Crystal & Symmetry & System & Method & Remark & Effective mass of electrons [mₑ] \\
\hline
yttrium orthoscandate & P2/m, #10 & +1% biaxial strain parallel to (001) & DFT (LDA) & - & 1.86 \\
ordered In$_{0.5}$Al$_{0.5}$N & P-6m2, #187 & - & DFT-PBE & - & 0.13 \\
InSc$_{2}$N$_{3}$ & P-3m1, #164 & at 1.5 GPa & revPBE & - & 0.51 \\
ordered Sn$_{0.25}$Ge$_{0.25}$Si$_{0.5}$O$_{2}$ & C2, #5 & uniaxially strained by -1.6% along [100] & r²SCAN+rVV10 & - & 0.54 \\
hafnium germanate & P2/c, #13 & - & DFT-PBE & doubtful & 0.83 \\
ordered Si$_{0.5}$Ge$_{2.5}$N$_{4}$ & Pm, #6 & uniaxially strained by -1% along [010] & DFT (LDA) & - & 0.33 \\
boron nitride & P6$_{3}$/mmc, #194 & +2.4% biaxial strain parallel to (0001) & DFT-PBEsol & - & 0.55 \\
Al$_{5}$InN$_{6}$ & Cm, #8 & +1.2% biaxial strain parallel to (100) & DFT-PBEsol & - & 0.27 \\
ordered Sn$_{0.375}$Si$_{0.625}$ & P-43m, #215 & - & DFT-PBEsol & - & 0.17 \\
ordered Al$_{0.75}$In$_{0.25}$N & Cm, #8 & uniaxially strained by +0.75% along [010] & DFT-PBEsol & - & 0.24 \\
Cu4ClI3 & Cm & +1.8% shear strain between [001] and [010] & DFT-PBEsol & - & 0.17 \\
GeSiO4 & P321 & -1% biaxial strain in the (0001) plane & DFT-PBEsol & - & 0.57 \\
calcite lutetium orthoborate & R-3c, #167 & -2% biaxial strain parallel to (0001) & r²SCAN+D3(BJ) & - & 0.50 \\
magnesium metaphosphate & P4$_{2}$/mnm, #136 & - & DFT-PBE & - & 0.41 \\
TiSi3O8 & R-3m & -2.25% biaxial strain in the (11-20) plane & DFT (LDA) & doubtful & 3.44 \\
TiSc$_{2}$ZnO$_{6}$ & R3, #146 & - & RPBE & - & 2.04 \\
Th$_{2}$N$_{2}$Se & I4/mmm, #139 & at the lattice parameters of Th$_{2}$N$_{2}$Te & mBJ & doubtful & 1.10 \\
ZnBa$_{2}$S$_{3}$ & P-6, #174 & - & DFT-PBE & - & 0.57 \\
TiSi$_{3}$C$_{4}$ & P3m1, #156 & - & GFN1-xTB (tight binding) & - & 1.38 \\
Lu2InN3 & Immm & - & DFT-PBE & - & 0.37 \\
AlGaInP$_{3}$ & Imm2, #44 & +2% biaxial strain parallel to (001) & revPBE & - & 0.11 \\
PtSn$_{3}$S$_{8}$ & P-3m1, #164 & at the lattice parameters of Sn$_{3}$PtSe$_{8}$ & rVV10 & doubtful & 0.54 \\
ordered In$_{0.8}$Al$_{0.2}$P & Imm2, #44 & - & DFT-PBE & - & 0.08 \\
Al$_{2}$BiLaO$_{6}$ & R32, #155 & +1.5% biaxial strain parallel to (0001) & DFT-PBE & - & 0.33 \\